Simulation summary

According to DFT (LDA), TeSe (P2) (remark: doubtful) has an energy of mixing from Te and Se in the P3121 structure of 8.677 meV/atom.